Calculated properties

TPSS gives Ni2PAsSe6 in Cm a D(E) averaged from about 0.2 eV below to about 0.2 eV above E$_F$ of 0.714 states/eV per atom.
DFT-LDA gives CePd2Ge2 in I4/mmm (at 8 GPa) a D(E) averaged from about 0.2 eV below to about 0.2 eV above E$_F$ of 1.308 states/eV per atom.